crystal  space group  theory  band gap of the bands used, in HSE06 with spin-orbit coupling [eV]
MgZn2S3  Cmc21  r2SCAN's bands fitted to HSE06's (with spin-orbit coupling)  3.81
ZrGeTe4  No. 36  r2SCAN's bands fitted to HSE06's (with spin-orbit coupling)  0.44